First-principles data

We ran PET-OMAD-S (machine-learned potential) on Pb3CdTe4 (Imma) ((100) in-plane biaxial strain of -2.4%) and found that its total energy per atom referenced to zero strain is 15.14 meV atom⁻¹ and its average in-plane stress (tensile positive) is -3.414 GPa.

We ran SevenNet-0 (machine-learned potential) on Fe2RhNi5 (Pmmm) and found that its bulk modulus B_0 is 174 GPa.

We ran PET-MAD-S 1.6 (machine-learned potential) on ordered Ta0.5Nb0.5N (Imm2) ((001) in-plane biaxial strain of +3%) and found that its atomic volume is 11 Å^3/atom.

We ran DFT-PBEsol on ScReC2 (P63/mmc) and found that its DOS near E_F (about ±0.2 eV) is 0.055 states/eV per atom.

When rocksalt LiF (uniaxial [001] strain of +1%) is calculated with HSE06@PBE, the computed minimum direct band gap is 10.97 eV. In the lab, unstrained LiF (Fm-3m) shows a band gap of 13.6 eV (direct).

We ran rev-vdW-DF2 on Ge2BiGaTe5 (P3m1) and found that its a-axis lattice constant is 4.218 Å, its cell parameter along the c axis is 16.97 Å, its density is 6.742 g/cc, its mean nearest-neighbour distance is 2.943 Å, its d_min(Ga–first shell) is 2.785 Å and its longest Ga–neighbour distance in the first coordination sphere is 3.104 Å.

When FeCoPtNi (Pmmm) is calculated with MACE-MPA-0 (machine-learned potential), the G_VRH is 101.9 GPa and the VRH Young's modulus is 262.6 GPa.

When ordered WS0.5Se1.5 (P3m1) ((0001) in-plane biaxial strain of -2.4%) is calculated with GFN1-xTB (tight binding) (remark: doubtful: it relaxed to a cell whose proportions differ from the given one's by over 8%), the electron effective mass is 0.48 mₑ.

We ran DFT-PBEsol on ZrNbCN (R3m) (uniaxial [11-20] strain of +2%) and found that its DOS near E_F (about ±0.2 eV) is 0.335 states/eV per atom, its average electron speed at the Fermi level is 6.645 10⁵ m/s, its total energy per atom referenced to zero strain is 5.670 meV atom⁻¹ and its applied uniaxial stress (σ > 0 for tension) is 8.037 GPa.

When Fe5CoNi2B8 (Pm) (uniaxial [100] strain of -1%) is calculated with DFT-PBEsol, the computed band gap is 0.0 eV.

When Ag2GaAlO4 (C2/m) (pressurized to 15 GPa) is calculated with DFT-PBEsol, the longest O–neighbour distance in the first coordination sphere is 1.959 Å and the relative volume variation is -7.992 %.

We ran PET-OMat-S (machine-learned potential) on PbCdSSe (Pmm2) and found that its bulk modulus B_0 is 28 GPa.